With r2SCAN, we obtain for the Fe₆Zn (011̄5) surface in R3̄m, #166 a work function of 3.83 eV.

With r2SCAN, we obtain for the HfFeAl (010) surface in Cmcm, #63 a work function of 4.01 eV.

With r2SCAN, we obtain for the tetragonal triiron boride (100) surface in I4̄, #82 a work function of 4.26 eV.

Calculations on the CaAg₉Al₂ (110) surface in I4₁/amd, #141 with r2SCAN yield a work function of 3.93 eV.

Calculations on the TmPd₂Sn (110) surface in Fm3̄m, #225 with r2SCAN+rVV10 yield a work function of 3.79 eV.

Calculations on the Mn₃Ge₂ (011̄2) surface in R3̄m, #166 with r2SCAN yield a work function of 4.30 eV.

With r2SCAN, we obtain for the silver(II) oxide (111) surface in P2₁/c, #14 a work function of 5.89 eV.

With r2SCAN, we obtain for the Fe₁₃Ge₂ (111̄) surface in C2/m, #12 a work function of 4.13 eV.

Calculations on the LaAu₃In₄ (112) surface in P4/mmm, #123 with r2SCAN yield a work function of 4.09 eV.

With r2SCAN, we obtain for the Ta₂AlC MAX phase (101̄0) surface in P6₃/mmc, #194 a work function of 4.02 eV.

Calculations on the La₃Tl (211) surface in Pm3̄m, #221 with r2SCAN yield a work function of 2.95 eV.

With r2SCAN, we obtain for the full-Heusler Ru₂TiGe (311) surface a work function of 3.62 eV.